| Formula | Symmetry | System | Functional | Calculated smallest direct gap [eV] |
|---|---|---|---|---|
| double perovskite Ba2ScNbO6 | Fm-3m | at 4 GPa | HSE06 | 4.250 |